First-principles data

Compound  Symmetry  Functional  Result
NiCu$_{4}$C$_{4}$  P$\bar{3}$m1  r²SCAN  shear modulus 56 GPa; Young's modulus of elasticity 141 GPa
LaYN$_{2}$  Pna2$_{1}$  r²SCAN  net magnetic moment μ 0.00 μ_B/atom
GeAs2O7  C2  G₀W₀@r2SCAN  calculated electronic energy gap E$_{g}$ in the G0W0 approximation 5.55 eV
Li$_{3}$Ta$_{8}$Ir$_{8}$Ga$_{3}$Sn$_{5}$  R3m  r²SCAN  formation energy -0.62 eV per atom